Mg₄CdTe₅ in P3m1, (10-10) slab, Mg₅Te₅-terminated, with Mg₃Cd₂Te₅ beneath, from the bulk band edges / HSE06 / conduction band minimum below the vacuum level: 3.5 eV
SnSi₂O₆ in C2/c, (110) slab, O-terminated, with SnO beneath, from the bulk band edges / HSE06 / conduction band minimum below the vacuum level: 3.3 eV
ilmenite-type LN in R-3, (10-14) slab, O-terminated, with 2 O beneath, from the bulk band edges / r2SCAN / conduction band minimum below the vacuum level: 3.5 eV; vs expt.: LiNbO3 (R3c): electron affinity = 1.5 eV
Ba₃IrO₆ in C2/m, (11-1) slab, O-terminated, with BaIrO₂ beneath, from the bulk band edges / HSE06 / conduction band minimum below the vacuum level: 2.7 eV
SrMnSbF in P4/nmm, (101) surface, ending in Sb over MnF, from the bulk band edges / r2SCAN / conduction band minimum below the vacuum level: 3.7 eV
AgPtGaO₄ in Imma, (101) slab, Ag-terminated, with 3 O beneath, from the bulk band edges / HSE06 / conduction band minimum below the vacuum level: 4.8 eV
Ca₃IrO₆ in P2₁/c, (001) slab, O-terminated, with O and CaIr beneath, from the bulk band edges / r2SCAN / conduction band minimum below the vacuum level: 4.5 eV
silver hexafluorotantalate in P4₂/mcm, (102) slab, F-terminated, with F and F beneath, from the bulk band edges / r2SCAN / conduction band minimum below the vacuum level: 3.9 eV
Ba₂YMoO₆ in P-1, (001) slab, YMoO₄-terminated, with O beneath, from the bulk band edges / r2SCAN+U / conduction band minimum below the vacuum level: 3.1 eV
Ba₅CrN₅ in C2/m, (11-1) slab, N-terminated, with 2 Ba beneath, from the bulk band edges / HSE06 / conduction band minimum below the vacuum level: 2.2 eV
CdBeTe₂ in Pmc2₁, (010) slab, Te-terminated, with Be beneath, from the bulk band edges / r2SCAN+rVV10 / conduction band minimum below the vacuum level: 3.5 eV
Sr₂Hf₃O₈ in C2/m, (110) slab, O-terminated, with O and Sr beneath, from the bulk band edges / HSE06 / conduction band minimum below the vacuum level: 0.9 eV
ZnB3O4(OH)3 in P21/c, (011) surface, ending in H (out of ZnH) over half a plane of H, O, Zn (out of ZnH) and BO2H, from the bulk band edges / HSE06 / conduction band minimum below the vacuum level: 1.0 eV
LiSr₃SbO₆ in R-3c, (01-12) slab, terminated by half a plane of LiSr, with O beneath, from the bulk band edges / r2SCAN / conduction band minimum below the vacuum level: -0.4 eV
ZnGaAlO₄ in Imma, (001) slab, terminated by half a plane of Zn, with Al₂O₄ beneath, from the bulk band edges / HSE06 / conduction band minimum below the vacuum level: 2.4 eV
Fe(SeO₃)F in P2₁/c, (100) slab, O-terminated, with Se beneath, from the bulk band edges / HSE06 / conduction band minimum below the vacuum level: 5.3 eV